Calculated properties

According to r²SCAN, gallium orthoniobate in C2/m has a K0 of 188 GPa.